Simulation summary

Compound & System & Method & Surface energy of the lowest termination of (011) at the Ge-rich limit [J/m²] & Work function of the lowest termination of (011) at the Ge-rich limit [eV] \\
\hline
orthorhombic RhGe & face: (0 1 1), rich: Ge & DFT-r2SCAN & 0.92 & 4.51 \\